{"compound": "OH-terminated amorphous SiO₂ (4.1 OH nm⁻²)", "system": "band of the umbrella of CH3 bonded to C (one mode per cell) at the reacting site after the step O-H* + Si(nPr)Cl3 → O-Si(nPr)Cl2* + HCl, simulation cell of 1.5 nm²", "method": "PBEsol", "remark": "not checked against measurements; one small patch, and a learned potential made the glass; the product may have lower forms; rough, from few k-points", "total in-plane IR intensity per cell (both components added) [km/mol]": 2.4}
{"compound": "Si(001)-2×1 with all other surface sites capped by H", "system": "band of the wag of SiH2 bonded to Cl and Si (one mode per cell) at the reacting site after the step SiH2Cl2(g) → SiH2Cl* + Cl* (at the two atoms of one dimer (bare Si and bare Si)), simulation cell of 2.4 nm²", "method": "PBEsol", "remark": "not checked against measurements; the product may have lower forms", "surface-normal component of the infrared intensity per cell [km/mol]": 92}
{"compound": "β-Si3N4(0001) with 6.0 NH2 and 6.0 NH per nm²", "system": "band of the symmetric Si-C stretch of CH3 bonded to Si (mixed with the Si-N stretch of N bonded to two C and Si; one mode per cell) at the reacting site after the step N-H* + SiMe2(NMe2)2 → N-SiMe2(NMe2)* + HNMe2, 1.5 nm² cell", "method": "r2SCAN+rVV10", "remark": "not checked against measurements; the product may have lower forms", "surface-normal component of the infrared intensity per cell [km/mol]": 1.9}
{"compound": "2×1 Ge(001) surface (clean except at the reaction site)", "system": "band of the bend of GeH bonded to three Ge (2 modes per cell) at the reacting site before the step I* + H* → HI(g) (at facing atoms of two dimer rows (Ge-I and Ge-H)), simulation cell of 2.6 nm²", "method": "rev-vdW-DF2", "remark": "not checked against measurements", "surface-normal component of the infrared intensity per cell [km/mol]": 0.2}
{"compound": "hydroxylated monoclinic HfO₂(-111) slab carrying 2.3 bridging and 2.3 terminal OH groups per square nanometer", "system": "band of the O-H stretch of hydrogen-bonded OH bonded to two Hf (one mode per cell) at the reacting site after the step O-H* + SiMe3Cl → O-SiMe3* + HCl, simulation cell of 1.3 nm²", "method": "PBEsol", "remark": "not checked against measurements; the product may have lower forms; rough, from few k-points", "total in-plane IR intensity per cell (both components added) [km/mol]": 1200}